DFT results

| Formula | Space group | System | Method | Remark | Calculated band gap Eg [eV] |
|---|---|---|---|---|---|
| Ti4Fe2Ir4Pd2ZnGa3 | Fmm2 | - | HISS | - | 0.00 |
| Na2TiTeO6 | R-3 | (11-20) surface, 10.8 Å film | HISS | - | 4.61 |
| VSnS4 | Imma | (110) surface, 9.8 Å film | LDA | - | 0.00 |
| tin zinc mercury sulfide SnZnHg2S4 | P-42m | - | r²SCAN | - | 0.30 |
| LaAg2Si2 | I4/mmm | (100) surface, 8.5 Å film | HSEsol | - | 0.00 |
| WPd2 intermetallic | Immm | (1 0 0) facet, 4.1 Å film | GGA-PBEsol | - | 0.00 |
| Be6 Mn8 O24 S1 Se1 Si6 | P23 | - | TASK | not the ground state | 4.14 |
| cesium lutetium silver fluoride Cs2LuAgF6 | Fm-3m | - | r²SCAN | - | 3.72 |
| Mo6CuPt intermetallic | Pm-3 | - | HSE | - | 0.00 |
| Mg6Pd5Sn intermetallic | Immm | (0 0 1) facet, 13.3 Å film | HSE | - | 0.00 |
| magnesium cobalt oxide MgCoO3 | R-3 | (0001) facet, 13.5 Å film | r²SCAN | - | 0.00 |
| MnFe2Ni3 intermetallic | P4/nmm | (1 0 1) facet, 9.9 Å film | HISS | - | 0.00 |
| BaY3Ru intermetallic | P6_3/mmc | (10-10) facet, 20.2 Å film | HSE | - | 0.00 |
| AuAg2In | I-4m2 | (100) surface, 6.3 Å film | GGA-PBEsol | - | 0.00 |
| Cu1 Ga1 O1 S1 | P2_1/c | (0 0 1) facet, 8.8 Å film | GGA-PBEsol | - | 1.28 |
| Cu2 S1 Te1 | I-42d | (1 1 0) facet, 5.8 Å film | r²SCAN | - | 0.00 |